Mn_3 cluster on 1L-WS2, lowest in energy among the heaped or upright isomers by r2SCAN+rVV10 (remark: its magnetic state differs between methods) -> shortest Mn-Mn distance within the cluster 2.32 Å, shortest distance to a surface S atom 2.14 Å, net Bader charge on the cluster 1.14 e, net Hirshfeld spin moment on the cluster 8.4 μB, adhesion energy against the free cluster frozen in this shape (positive if bound) 2.17 eV
2-atom cluster of manganese on an α-cristobalite SiO2(101) slab terminated with 4.9 single silanols nm⁻², most favorable lying-down configuration by r2SCAN+rVV10 -> shortest Mn-Mn distance within the cluster 2.62 Å, shortest distance to a surface O atom 2.26 Å, net Bader charge on the cluster 0.27 e, net Hirshfeld spin moment on the cluster 9.9 μB, adhesion energy against the free cluster frozen in this shape (positive if bound) 0.82 eV
Mn4 cluster on Cu(111), lowest in energy among the heaped or upright isomers by r2SCAN+rVV10 -> shortest Mn-Mn distance within the cluster 2.63 Å, shortest distance to a surface Cu atom 2.46 Å, net Bader charge on the cluster 1.25 e, net Hirshfeld spin moment on the cluster 0.3 μB, adhesion energy against the free cluster frozen in this shape (positive if bound) 6.35 eV
cluster of 3 Mn atoms on the bare AlN(10-10) surface, most favorable lying-down configuration by r2SCAN+rVV10 (remark: the flat form isn't level) -> shortest Mn-Mn distance within the cluster 2.64 Å, shortest distance to a surface N atom 2.13 Å, net Bader charge on the cluster 0.90 e, net Hirshfeld spin moment on the cluster 4.5 μB, adhesion energy against the free cluster frozen in this shape (positive if bound) 6.09 eV
Mn_3 on TiN(111):NH, with NH in all sites of the next N layer, most favorable lying-down configuration by r2SCAN+rVV10 (remark: its magnetic state differs between methods; an idealized termination) -> shortest Mn-Mn distance within the cluster 2.85 Å, shortest distance to a surface N atom 2.07 Å, net Bader charge on the cluster 2.47 e, net Hirshfeld spin moment on the cluster 4.5 μB, adhesion energy against the free cluster frozen in this shape (positive if bound) 5.15 eV